Mn2CuTlTe4 (Ima2) by r2SCAN+rVV10 -> largest atomic moment 4.34 μB, magnetisation 0.45 T, size of the spin polarisation at Fermi level 83 %, lead of parallel spins over the best other order 44 meV per magnetic atom
Cr2S3 (P-31c) by r2SCAN meta-GGA (remark: the magnetic order is undecided) -> largest atomic moment 2.70 μB, magnetisation 0.20 T, lead of parallel spins over the best other order -20 meV per magnetic atom [measured: Cr2S3 (β, R-3): ordered moment 1.82 μB (for Cr, 4.2 K, Cr III site)]
Co4FeTh (P-6m2) by r2SCAN meta-GGA -> largest atomic moment 2.78 μB, magnetisation 1.12 T, size of the spin polarisation at Fermi level 79 %, lead of parallel spins over the best other order 35 meV per magnetic atom
TaScEu2N4 (P2/m) by r2SCAN meta-GGA -> largest atomic moment 6.53 μB, magnetisation 0.00 T, size of the spin polarisation at Fermi level 0.0 %, lead of parallel spins over the best other order -22 meV per magnetic atom